Crystal & Space group & Method & Result \\
\hline
FeGe$_3$O$_8$ & Pmmm, No. 47 & r2SCAN+U & formation energy -1.7 eV per atom \\
Mn$_2$FeO$_4$ & I4$_1$/amd, No. 141 & r2SCAN+U & density 4.96 g/cm³; energy above competing phases 43 meV/atom; states at Fermi level 0.52 per eV per atom \\
Cu$_4$SiAs$_2$P$_6$ & C2/c, No. 15 & HSE & volume 17 Å³ per atom \\
Ni$_3$Mn$_4$ThO$_{12}$ & Im$\bar{3}$, No. 204 & r²SCAN & volume 10 Å³ per atom \\
Na$_3$Ge & P6$_3$/mmc, No. 194 & GGA-PBE & net magnetic moment 0.0 μB per atom \\
Tl3(BF4)F2 & P-421m & r²SCAN & formation energy -2.3 eV per atom \\
LiFeS2 & P3m1 & r²SCAN & largest atomic moment 3.47 μB; magnetisation 0.00 T; lead of parallel spins over the best other order -242.3 meV per magnetic atom \\
Re$_3$PtB$_5$ & P3m1, No. 156 & GGA-PBE & shear modulus 126 GPa; Young's modulus 332 GPa \\